{"formula": "(11-20)-oriented Li4AgCuSb2 surface", "sg": "R3m, #160", "case": "11.5 Å thick film", "xc": "DFT-PBE", "electron affinity [eV]": 3.44}
{"formula": "Ta2WNb3C3N3", "sg": "P31m, #157", "xc": "PET-OMat-S (machine-learned potential)", "G_H [GPa]": 155.8, "E_VRH [GPa]": 401.2, "elastic stiffness c11 [GPa]": 536.7, "elastic stiffness c12 [GPa]": 214.7, "elastic stiffness c13 [GPa]": 191.7, "elastic stiffness c33 [GPa]": 557.0}
{"formula": "chalcopyrite ZnSiP2", "xc": "DFT-PBE", "volume [A^3/atom]": 19.5}
{"formula": "(11-20)-oriented Al2PAs surface", "sg": "R3m, #160", "case": "5.9 Å thick film", "xc": "DFT (LDA)", "remark": "doubtful: it includes the strain energy of another functional's geometry", "surface energy σ [J/m2]": 1.07}